amorphous In-Ga-Zn oxide (In:Ga:Zn = 3:1:2), Zn atom (with a share of the trapped electrons; neighbours O at 1.99, 2.03 and 2.07 Å; nearest metal Ga at 2.49 Å; 1.48 Å from the defect) at an O vacancy with one H 3.6 Å away (charge -1; as H on metal; the missing O was bonded to 3 In and 1 Ga; the metals nearest to the vacant site are Zn at 1.5 Å, Ga at 1.6 Å, In at 2.5 Å, Zn at 2.8 Å and Zn at 3.5 Å)
functional: r²SCAN ΔSCF
remark: not checked against measurements; a learned potential made the glass; it may ionize in a larger cell; metals trap two of the electrons, and in HSE06 such forms are almost never as stable as charge +1; without the cell's charged background, about 0.2 eV higher per unit of positive charge
Zn 2p chemical shift in binding energy, referenced to the average of all Zn sites in the defect-free film: -0.05 eV

amorphous In-Ga-Zn-O (In:Ga:Zn = 2:1:2), metal with a share of the trapped electrons at an O vacancy (charge 0)
functional: HSE06 ΔSCF on r²SCAN geometries
remark: not checked against measurements; a learned potential made the glass; some sites may ionize in a larger cell; some sites include a lasting rearrangement of the glass
ΔEB(Zn 2p) relative to the Zn average in the defect-free film (mean of 12 sites where the atom is Zn): 0.05 eV
lowest Zn 2p chemical shift from the mean zinc binding energy in the defect-free film (12 sites where the atom is zinc): -0.31 eV
Zn 2p BE shift vs. the defect-free film's Zn mean (highest of 12 sites occupied by Zn): 0.52 eV
Zn 2p XPS BE shift variability between sites where the probed atom is Zn (1 SD, n = 12): 0.27 eV

HfO2 on InGaZn4O7 (both amorphous), Zn atom (bonded to 3 O at 1.86 to 1.91 Å; 2.9 Å from the defect's centre; 5.9 Å into the amorphous InGaZn4O7 from the interface) at an O vacancy (charge +2; 5.5 Å into the amorphous InGaZn4O7 from the interface) in a stack
functional: PBEsol ΔSCF on HSE06 geometries
remark: atoms' shifts narrowly missed their lab check; one small model of the interface; includes a wider rearrangement of the stack
change in the same atom's Zn 2p binding energy on introducing the defect: 1.18 eV
initial-state Zn 2p binding energy shift relative to the same atom in the defect-free structure: 1.30 eV
Zn 2p chemical shift due to final-state effects, relative to the same atom in the defect-free system: -0.12 eV

amorphous In-Ga-Zn-O (In:Ga:Zn = 1:3:6), Zn atom (neighbours O at 1.86, 1.95 and 2.05 Å; H at 1.67 Å; nearest metal Zn at 2.72 Å; 1.67 Å from the defect) at interstitial H (charge -1; as H on metal; nearest metals Zn at 1.7 Å, Ga at 1.9 Å, Zn at 2.1 Å, Ga at 2.4 Å and Zn at 2.9 Å)
functional: HSE06 ΔSCF on r²SCAN geometries
remark: not checked against measurements; a learned potential made the glass; usually not the lowest form at this charge; without the cell's charged background, about 0.2 eV higher per unit of positive charge
Zn 2p chemical shift in binding energy, referenced to the average of all Zn sites in the defect-free film: -0.10 eV

indium zinc oxide (amorphous, 1 In per 3 Zn), Zn atom (neighbours O at 1.88, 1.89 and 1.90 Å; nearest metal Zn at 2.74 Å; 2.22 Å from the defect) at an O vacancy (charge +2; the missing O was bonded to 1 In and 3 Zn; nearest metals Zn at 2.2 Å, Zn at 2.2 Å, In at 2.6 Å, Zn at 2.6 Å and Zn at 3.5 Å)
functional: r²SCAN ΔSCF
remark: not checked against measurements; a learned potential made the glass; without the cell's charged background, about 0.2 eV higher per unit of positive charge
Zn 2p chemical shift in binding energy, referenced to the average of all Zn sites in the defect-free film: 0.76 eV

amorphous In-Zn oxide (In:Zn = 1:1), nearest metal to an H on metal at an O vacancy holding one H (charge +1)
functional: r²SCAN ΔSCF
remark: not checked against measurements; a learned potential made the glass; without the cell's charged background, about 0.2 eV higher per unit of positive charge; some sites aren't minima in HSE06; some sites include a lasting rearrangement of the glass
ΔEB(Zn 2p) relative to the Zn average in the defect-free film (mean of 14 sites where the atom is Zn): 0.36 eV
lowest Zn 2p chemical shift from the mean zinc binding energy in the defect-free film (14 sites where the atom is zinc): 0.10 eV
Zn 2p BE shift vs. the defect-free film's Zn mean (highest of 14 sites occupied by Zn): 1.01 eV

amorphous In-Ga-Zn oxide (In:Ga:Zn = 10:1:1), Zn atom (neighbours O at 2.02, 2.05, 2.07, 2.11 and 2.42 Å; H at 1.85 Å; nearest metal Ga at 2.82 Å; 1.85 Å from the defect) at interstitial H (charge -1; as H on metal; nearest metals Zn at 1.9 Å, Ga at 2.0 Å, In at 2.1 Å, In at 3.1 Å and In at 3.1 Å)
functional: HSE06 ΔSCF on r²SCAN geometries
remark: not checked against measurements; a learned potential made the glass; usually not the lowest form at this charge; without the cell's charged background, about 0.2 eV higher per unit of positive charge
Zn 2p chemical shift in binding energy, referenced to the average of all Zn sites in the defect-free film: 0.36 eV

amorphous Ga-Zn oxide (Ga:Zn = 1:2), Zn atom (with a share of the trapped electrons; neighbours O at 1.97, 2.05 and 2.22 Å; nearest metal Zn at 2.34 Å; 2.39 Å from the defect) at interstitial H (charge -1; as a hydroxyl; nearest metals Zn at 2.2 Å, Zn at 2.4 Å, Zn at 2.4 Å, Zn at 2.4 Å and Zn at 2.7 Å)
functional: HSE06 ΔSCF on r²SCAN geometries
remark: not checked against measurements; a learned potential made the glass; metals trap two of the electrons, and in HSE06 such forms are almost never as stable as charge +1; includes a lasting rearrangement of the glass; without the cell's charged background, about 0.2 eV higher per unit of positive charge
Zn 2p chemical shift in binding energy, referenced to the average of all Zn sites in the defect-free film: -0.53 eV

model 2 of an amorphous SiO2 film on amorphous InGaZnO4, Zn atom (bonded to 4 O at 1.90 to 2.09 Å; 3.2 Å from the defect's centre; 1.8 Å into the amorphous InGaZnO4 from the interface) at an O vacancy with added F (charge +1; 4.0 Å into the amorphous InGaZnO4 from the interface) in a stack
functional: r²SCAN ΔSCF on HSE06 geometries
remark: atoms' shifts narrowly missed their lab check; one small model of the interface; includes a wider rearrangement of the stack; atoms move off their sites
EB − ⟨EB⟩ for Zn 2p (average taken inside the amorphous InGaZnO4 without the defect): 0.45 eV

indium zinc oxide (amorphous, 2 In per 1 Zn), Zn atom (neighbours O at 1.88, 1.91, 2.03 and 2.17 Å; nearest metal In at 3.05 Å; 3.6 Å from the defect) at an O vacancy (charge +2; the missing O was bonded to 3 In; nearest metals In at 2.1 Å, In at 2.5 Å, In at 2.8 Å, Zn at 3.0 Å and Zn at 3.3 Å)
functional: LAK ΔSCF on r²SCAN geometries
remark: not checked against measurements; a learned potential made the glass; includes a lasting rearrangement of the glass; without the cell's charged background, about 0.2 eV higher per unit of positive charge
Zn 2p chemical shift in binding energy, referenced to the average of all Zn sites in the defect-free film: 0.06 eV

amorphous In-Ga-Zn oxide (In:Ga:Zn = 3:1:1), Zn atom (neighbours O at 1.91, 1.93 and 1.94 Å; nearest metal Zn at 3.14 Å; 2.66 Å from the defect) at an O vacancy (charge +2; the missing O was bonded to 3 In and 1 Zn; nearest metals In at 2.2 Å, In at 2.4 Å, Zn at 2.7 Å, In at 2.7 Å and Zn at 2.9 Å)
functional: HSE06 ΔSCF on r²SCAN geometries
remark: not checked against measurements; a learned potential made the glass; without the cell's charged background, about 0.2 eV higher per unit of positive charge
Zn 2p chemical shift in binding energy, referenced to the average of all Zn sites in the defect-free film: 0.76 eV